Simulation summary

1. reaction of the HF$_{2}$⁻ anion with MoO$_{2}$(OH)–OMoO$_{2}$OH (model compound for MoO$_{3}$) that cleaves the Mo–O linkage in water, 1 M etchant, no further explicit water, pathway beginning with the metal binding the incoming group: LC-ωPBE-D3(BJ)/SMD//B3LYP-D4 (remark: this method missed its lab check; another path, with a much lower barrier, may be taken instead; the metal has fewer neighbors than in many solids, so may react far more easily than its film; the metal may hold too few waters; with so few waters the barrier may be far off; ωB97M-V's barriers on metals are below measured ones; forms with a further bridge, which can be much lower, were left out) Gibbs energy barrier at 25 °C (largest rise from the reactants or any minimum reached first) 15.1 kJ/mol, log10 of the Eyring rate per bond in s⁻¹ (25 °C, 1 mol/L of etchant) 10.1
2. the aqueous cleavage of the Mo-O bond of MoO2(OH)-OMoO2OH (a cluster model of MoO3) by water, 3 further explicit waters, in pure water, hydrolysis: LC-ωPBE-D3(BJ)/SMD//B3LYP-D4 (remark: this method missed its lab check; the metal has fewer neighbors than in many solids, so may react far more easily than its film; the metal may hold too few waters; ωB97M-V's barriers on metals are below measured ones; forms with a further bridge, which can be much lower, were left out) Gibbs energy barrier at 25 °C (largest rise from the reactants or any minimum reached first) 30.9 kJ/mol, log10 of the Eyring rate per bond in s⁻¹ (25 °C, in pure water) 7.4
3. neutral aqueous hydrolysis of AlF$_{2}$(H$_{2}$O)–NHAl(OH)$_{2}$(H$_{2}$O) (a cluster mimicking AlN) at the Al–N bond, model with 3 extra explicit waters, bond hydrolysis in pure water: ωB97M-V/SMD//B3LYP-D4 (remark: this method missed its lab check; the metal has fewer neighbors than in many solids, so may react far more easily than its film; the metal may hold too few waters; ωB97M-V's barriers on metals are below measured ones; forms with a further bridge, which can be much lower, were left out) Gibbs energy barrier at 25 °C (largest rise from the reactants or any minimum reached first) 62.0 kJ/mol, log10 of the Eyring rate per bond in s⁻¹ (25 °C, in pure water) 1.9
4. reaction of the OH⁻ anion with GeH$_{2}$(SiH$_{3}$)–SiH$_{3}$ (model compound for SiGe) that cleaves the Ge–Si linkage in water, no further explicit waters, etchant at 1 mol/L, direct path with no adduct: r2SCAN-D4/SMD//B3LYP-D4 (remark: this method missed its lab check; with so few waters the barrier may be far off; ωB97M-V's barriers for Ge and SiGe are far above those from measured etch rates) Gibbs energy barrier at 25 °C (largest rise from the reactants or any minimum reached first) 68.8 kJ/mol, log10 of the Eyring rate per bond in s⁻¹ (25 °C, 1 mol/L of etchant) 0.7
5. HF-induced splitting of TaO(OH)$_{2}$-OTaO(OH)$_{2}$ (Ta$_{2}$O$_{5}$ model cluster) at its Ta–O bond under aqueous conditions, plus 6 explicit H2O, etchant conc. 1 M, route beginning with attachment of the incoming group to the metal: LC-ωPBE-D3(BJ)/SMD//B3LYP-D4 (remark: this method missed its lab check; the metal has fewer neighbors than in many solids, so may react far more easily than its film; the metal may hold too few waters; ωB97M-V's barriers on metals are below measured ones; forms with a further bridge, which can be much lower, were left out) Gibbs energy barrier at 25 °C (largest rise from the reactants or any minimum reached first) 63.3 kJ/mol, log10 of the Eyring rate per bond in s⁻¹ (25 °C, 1 mol/L of etchant) 1.7
6. the aqueous cleavage of the Si-N bond of SiF3-N(SiH3)2 (a cluster model of silicon nitride) by HF2⁻, 1 further explicit water, etchant at 1 mol/L, associative path: LC-ωPBE-D3(BJ)/SMD//B3LYP-D4 (remark: this method missed its lab check; with so few waters the barrier may be far off; ωB97M-V's Si-N barriers are far below those from measured etch rates) Gibbs energy barrier at 25 °C (largest rise from the reactants or any minimum reached first) 49.4 kJ/mol, log10 of the Eyring rate per bond in s⁻¹ (25 °C, 1 mol/L of etchant) 4.1
7. aqueous oxidation of the Si-Sb bond of SiH2(OH)-SbH2 (a cluster model of antimony-doped silicon) by H2O2 with HF, microsolvated by 3 additional waters, 1 M etchant with its components preassociated, oxidation in a single step: ωB97M-V/SMD//B3LYP-D4 (remark: this method missed its lab check) Gibbs energy barrier at 25 °C (largest rise from the reactants or any minimum reached first) 91.4 kJ/mol, log10 of the Eyring rate per bond in s⁻¹ (25 °C, 1 mol/L of preassociated etchant) -3.2
8. Si-H bond cleavage in SiH(CH$_{3}$)$_{2}$-H, a cluster model of H-rich SiC or SiCO, by aqueous OH⁻, 3 additional explicit H₂O, etchant at 1 mol L⁻¹, associative reaction path: DLPNO-CCSD(T)/CBS//B3LYP-D4 plus ωB97M-V/SMD solvation (remark: this method missed its lab check) Gibbs energy barrier at 25 °C (largest rise from the reactants or any minimum reached first) 83.6 kJ/mol, log10 of the Eyring rate per bond in s⁻¹ (25 °C, 1 mol/L of etchant) -1.8